First-principles data

When the C_{Al}–V_{O} pair in alpha-alumina (R-3c, no. 167) (charge +3, atom: Al with 5 O at 1.75 to 1.97 Å, 2.1 Å from the defect) is calculated with HSE06 ΔSCF on r2SCAN geometries (remark: such values missed their lab check, which had only other elements), the Al 2p core-electron binding energy shift (ΔCEBE) relative to the pristine lattice is 1.65 eV.
When a vacancy of N next to interstitial H in wurtzite AlN (P63mc) (charge -2, atom: Al with 1 H at 1.63 Å and 3 N at 1.97 to 2.02 Å, 1.6 Å from the defect) is calculated with HSE06 ΔSCF on r2SCAN geometries (remark: such values missed their lab check, which had only other elements), the Al 2p core-electron binding energy shift (ΔCEBE) relative to the pristine lattice is -1.41 eV.